{"compound": "Ga_Al near the Al2O3/In0.5Ga0.5As(001) heterointerface on the cation-terminated face", "system": "1.6 Å into the amorphous Al2O3 from interface 2, the lower cation-terminated (001) face of In0.5Ga0.5As against Al2O3, at a site bonded to 4 O", "method": "HISS", "remark": "one site in one model; shallow levels aren't counted; includes a wider rearrangement of the stack", "charge state stable throughout the band gap of In0.5Ga0.5As [e]": 0.00}